MgS [P63mc], (10-10) surface, 10.5 Å film / PBE / E_vac − E_VBM: 4.31 eV
MgZnSnSiO6 [R3] / HSE06@PBE / theoretical bandgap energy: 4.40 eV
ZnSiO3(100) surface [C2/m], film 17.8 angstroms in thickness / PBE / γ_surf: 1.57 J/m²
NbY3O7 [Cmcm] / PBEsol / mh* (harmonic average over directions): 1.786 m₀
InGaSe2 [R3m] / SevenNet-0+D3(BJ) (machine-learned potential) / average volume per atom: 27.3 Å³ per atom
AlGa2In2P5 [Cm], neutral V_Ga defect (site 1 of 2), 30-atom supercell, referenced to the pure elements / PBEsol (remark: doubtful) / E_form: 4.19 eV
MoZrN2 [P-6m2], neutral V_Mo defect, 32-atom supercell, referenced to the pure elements / PBEsol / E_form: 0.19 eV
ZnMg2Ba3B3O9F3 [R3] / PBE / density ρ: 4.302 g cm⁻³ / average nearest-neighbor distance: 1.764 Å / a-axis length: 8.953 Å / lattice parameter c: 12.67 Å / Zn–neighbour distance averaged over the 5 closest atoms: 2.077 Å / Mg–neighbour distance averaged over the 5 closest atoms: 2.019 Å